Simulation summary

With r2SCAN+rVV10, we obtain for Y5Sb4Te (I4/mmm, tetragonal) an Y 4d projected DOS at the Fermi level (states/eV per Y atom) of 0.33, a Sb 5s projected DOS at the Fermi level (states/eV per Sb atom) of 0.001, a Sb 5p projected DOS at the Fermi level (states/eV per Sb atom) of 0.060, a Te 5s projected DOS at the Fermi level (states/eV per Te atom) of 0.003 and a Te 5p projected DOS at the Fermi level (states/eV per Te atom) of 0.050.